{"formula": "BaMnFeP2", "sg": "I-4m2", "case": "Cl substituting for P, 1 in 10", "xc": "PBEsol", "remark": "doubtful", "net spin magnetisation per cell [Bohr magnetons]": 2.032}
{"formula": "NaMgLaTeO6", "sg": "No. 11", "xc": "r2SCAN", "threshold energy for strong absorption (10 per micrometer) [eV]": 4.889, "reflectance R at λ = 589 nm [%]": 10.33, "real refractive index (589 nm)": 1.947, "extinction coefficient at 589 nm": 0.000, "real refractive index (193 nm)": 2.109, "extinction coefficient at 193 nm": 0.422}